ordered Cd0.8Zn0.2Te (R3m) was studied in DFT (r2SCAN), where its max. principal κ_L (300 K, BTE, r2SCAN) equals 4.01 W m-1 K-1.
Within DFT (r2SCAN), Mg2WPt9(112) (P4/mmm) is found to have a surface energy σ of 1.95 J m⁻².
Within G0W0 with the Bethe-Salpeter equation (from r2SCAN), monoclinic indium tantalate is found to have a lowest direct exciton energy (G0W0+BSE) of 5.25 eV and a calculated E_b of the optical-gap exciton of 0.66 eV.
Within QSGW, Ruddlesden–Popper Ba3Zr2O7 is found to have a minimum vertical gap E_g,dir in qsGW of 6.73 eV.